| compound | space group | case | theory | shortest boron-molybdenum distance [Å] |
|---|---|---|---|---|
| molybdenum (Mo) | No. 229 | pair of substitutional aluminum (replacing molybdenum) and interstitial boron atoms, 2.21 Å pair in a 108-site cell, 4 host atoms common to both first shells, B–Mo coordination number 5 | r²SCAN | 1.98 |